DFT results

1. BAl5N4P2 (space group P3m1): HSE06 hybrid DFT density of states within about 0.4 eV of the Fermi level 0.027 states/eV per atom
2. zinc blende HgTe, uniaxially strained by -0.5% along [110]: B3PW91 uniaxial stress, positive in tension -0.106 GPa
3. Zr3Ti2NbN6 (space group P3m1): HSE06 hybrid DFT computed band gap 0.00 eV
4. Ba2TcH7 (space group Cm): PET-OMat-S+D3(BJ) (machine-learned potential) lowest optical phonon at the zone centre (negative if imaginary) 88.55 cm⁻¹
5. SrNiH6 (space group R-3m): DFT (PBEsol) volume 8.9 Å³ per atom
6. HgSnGaF6 (space group P3): rVV10 volume 14.8 Å³ per atom
7. wurtz-stannite Ag2CdSiS4, +2.4% shear, axes [010] and [100]: PBEsol+D3(BJ) energy relative to the unstrained cell 0.354 meV/atom, shear stress 0.227 GPa
8. Be3Zn3Te4Se2 (space group P1): r2SCAN+D3(BJ)-ATM+SOC volume 23.3 Å³ per atom
9. ZrPd3 (space group I4/mmm): HSE06 hybrid DFT computed band gap 0.00 eV
10. HPbSeCl (space group C2/m): HSE06 hybrid DFT computed band gap 2.43 eV
11. GaAlBiSb (space group Cc): r2SCAN meta-GGA shortest distance from Bi to its first shell of neighbours 2.739 Å, longest distance from Bi to its first shell of neighbours 2.751 Å
12. SnSe (space group Fmm2), at 1 GPa: rev-vdW-DF2 density of states within about 0.2 eV of the Fermi level 0.130 states/eV per atom